{"formula": "B2NSb", "sg": "P3m1", "xc": "PET-OMAD-S (machine-learned potential)", "highest zone-centre vibration of the computed cell [cm⁻¹]": 967.5}
{"formula": "Hg4Te3S", "sg": "P-43m", "xc": "PBEsol", "highest zone-centre vibration of the computed cell [cm⁻¹]": 217.6, "energy of mixing from HgTe and HgS in the F-43m structure [meV/atom]": 22.43}
{"formula": "hexagonal GeO2", "xc": "PBEsol", "highest zone-centre vibration of the computed cell [cm⁻¹]": 902.7}
{"formula": "Cs2SnI4Cl2", "sg": "I4/mmm", "xc": "PET-OMat-S (machine-learned potential)", "highest zone-centre vibration of the computed cell [cm⁻¹]": 255.7, "energy of mixing from Cs2SnI6 and Cs2SnCl6 in the Fm-3m structure [meV/atom]": 16.24}
{"formula": "Rb2NiF6", "sg": "Fm-3m", "xc": "PBEsol", "highest zone-centre vibration of the computed cell [cm⁻¹]": 632.7}
{"formula": "rutile ZnF2", "xc": "PBEsol", "highest zone-centre vibration of the computed cell [cm⁻¹]": 504.0}
{"formula": "GeS", "case": "2D sheet", "xc": "SevenNet-l3i5 (machine-learned potential)", "highest zone-centre vibration of the computed cell [cm⁻¹]": 272.9}
{"formula": "ordered Al0.75In0.25N", "sg": "Pmmm", "xc": "MACE-MPA-0+D3(BJ) (machine-learned potential)", "highest zone-centre vibration of the computed cell [cm⁻¹]": 749.3}
{"formula": "Ba4Pd8PN3Sb4", "sg": "I4mm", "xc": "PET-OMat-S (machine-learned potential)", "highest zone-centre vibration of the computed cell [cm⁻¹]": 286.0}
{"formula": "w-BN", "sg": "P63mc", "xc": "r²SCAN", "highest zone-centre vibration of the computed cell [cm⁻¹]": 1145}
{"formula": "Na3SbSeS3", "sg": "R3m", "xc": "PET-OMat-S (machine-learned potential)", "highest zone-centre vibration of the computed cell [cm⁻¹]": 362.7, "energy of mixing from Na3SbS4 and Na3SbSe4 in the I-43m structure [meV/atom]": -0.033}
{"formula": "MnNiTi2O6", "sg": "R3", "xc": "rigid-ion Morse (force field)", "remark": "not the ground state", "highest zone-centre vibration of the computed cell [cm⁻¹]": 826.0, "energy of mixing from MnTiO3 and NiTiO3 in the R3c structure [meV/atom]": 7.311}